First-principles data

- TaRuSi (space group Ima2), +2% (001) biaxial strain: r2SCAN meta-GGA volume 14.9 Å³/atom
- Na2PdC2 (space group P-3m1), +2.4% biaxial strain in the (0001) plane, other dimensions held: WC energy relative to the unstrained cell 4.382 meV/atom, mean in-plane stress, positive in tension 1.543 GPa